Calculated properties

Q: What does rev-vdW-DF2//r2SCAN+rVV10 give for the etch step (*Si)(*SiH)2SiH + CF2(g) → (*Si)(*SiH)SiH-CF2-*SiH (CF2 inserting into the Si-Si chain bond) on Si(110):H (1 H per top Si) (periodic slab with a lateral area of 1.25 nm²) (remark: r2SCAN+rVV10 missed its lab check on barriers)?
A: The activation barrier (from the adsorbed state) is 0.30 eV, the transition-state energy (relative to the separated reactants) is 0.15 eV, the reverse barrier is 1.63 eV and the overall barrier (largest rise from any state to a later one) is 0.30 eV.

Task: estimate the r2SCAN+rVV10 result for the reaction Y-O-H* + HfCl4 → Y-O-HfCl3* + HCl (next cycle's ligand exchange; following O-H* + YCp3 → O-Y(C5H5)2* + CpH and then O-Y(C5H5)2* + H2O → O-Y(C5H5)(OH)* + CpH and then O-Y(C5H5)(OH)* + H2O → O-Y(OH)2* + CpH; the grafted Y is bonded to three O and one OH of the surface) on hydroxylated α-cristobalite SiO2(101) with 4.9 single silanols per nm² (1.63 nm² slab cell) (remark: this method missed its lab check on barriers; a surface group had already gained or lost an atom, unlike in the equation; no saddle was found; the starting fragment isn't quite the equation's).
Answer: activation barrier (from the adsorbed state) 1.96 eV

Q: What does rev-vdW-DF2//r2SCAN+rVV10 give for the etch step (*Ge)2(*SiH)Ge(OH) + H2O(g) → (*Ge)2Ge(OH)2 + *SiH2 (H2O breaking the Ge-Si dimer bond) on 2×1-reconstructed Si0.5Ge0.5(100) surface, one H per dimer atom (lateral cell area of 1.22 nm²) (remark: r2SCAN+rVV10 missed its lab check on barriers; one random arrangement of the alloy)?
A: The activation barrier (from the adsorbed state) is 1.32 eV, the transition-state energy (relative to the separated reactants) is 0.88 eV and the reverse barrier is 1.18 eV.